1T'-MoTe2, external pressure of 2 GPa; PBEsol+DMFT; largest lasting moment of a d shell in the paramagnet: 0.087 μB; largest instantaneous moment of a d shell: 1.752 μB; mass enhancement of the quasiparticles: 1.079
As2GaIn3N2 [Pmm2]; DFT (LDA) (remark: doubtful: it includes the strain energy of another functional's geometry); energy of formation: -0.03 eV/atom